Calculated properties

Compound; Theory; Shortest distance across [Å]; Interface dipole [eV]
GeSe (100) [Pnma] covered by Pt6Si5 (001) [P2_1/m]; r2SCAN+rVV10; 2.47; 0.981
GaF3 (0001) [R-3c] covered by C (0001) [P6_3/mmc]; r2SCAN+rVV10; 2.89; -1.83